AlN (11$\bar{2}$0)/CaCd$_{2}$P$_{2}$ (0001) stack by r²SCAN+rVV10 => work of separation 1.14 J/m², shortest distance across 2.24 Å, interface dipole 0.446 eV
Zr2SnC MAX phase (space group P63/mmc) by r2SCAN meta-GGA => density 7.19 g/cm³, energy above competing phases -17 meV/atom, cohesive energy 6.44 eV/atom, states at Fermi level 0.39 per eV per atom [experiment: density 7.16 g/cm³ (211 MAX phase, theoretical density from lattice parameters)]
RbHoS$_{2}$ (0001) deposited on hexagonal BN (0001) by r²SCAN+rVV10 with HSE06 band edges (remark: 4f levels left out) => valence offset (film less substrate) 4.79 eV, conduction offset (film less substrate) 2.43 eV
Sn (101)/HfB$_{12}$ (110) stack by r²SCAN+rVV10 => work of separation 2.02 J/m², shortest distance across 2.32 Å, contact potential -0.0231 eV
amorphous SiO$_{2}$/HfO$_{2}$ with a mixed-oxide dipole layer (50% Sr, 50% Ta) by r2SCAN meta-GGA (remark: a learned potential made the glass) => threshold shift -0.627 V, added thickness 2.93 Å, energy per cation from its crystalline oxide -0.667 eV
BaS (100)/InP (110) stack by r²SCAN+rVV10 => work of separation 0.422 J/m², shortest distance across 2.59 Å, interface dipole -1.54 eV
Fm-3m CaO(100) on P2/c ScTaO4(11-1) by r²SCAN+rVV10 => work of separation 1.12 J/m², shortest distance across 1.97 Å, interface dipole -2.42 eV
I41/amd BaCu2O2(100) on Pbcn CaNb2O6(100) by r²SCAN+rVV10 with HSE06 band edges => valence offset (film less substrate) 2.39 eV, conduction offset (film less substrate) -0.313 eV
SrS$_{2}$ (100) deposited on Bi$_{2}$Te$_{3}$ (0001) by r²SCAN+rVV10 with HSE06 band edges => valence offset (film less substrate) 0.308 eV, conduction offset (film less substrate) 2.42 eV
Cs (100)/tetragonal BaTiO$_{3}$ (100) stack by r²SCAN+rVV10 (remark: this method failed a lab check: work of separation) => work of separation 1.08 J/m²
GaAs (110) deposited on hexagonal Si$_{3}$N$_{4}$ (10$\bar{1}$0), lattice match 2 by r²SCAN+rVV10 with HSE06 band edges => valence offset (film less substrate) 1.15 eV, conduction offset (film less substrate) -3.34 eV
InGaAs$_{2}$ (110) contacted by Lu by r²SCAN with HSE06 band edges (remark: this method failed a lab check: a barrier's change between two contacts on one III–V crystal; this method failed a lab check: a barrier's change between two nitrides or other such compounds on Si or Ge) => electron barrier -0.143 eV, hole barrier 0.662 eV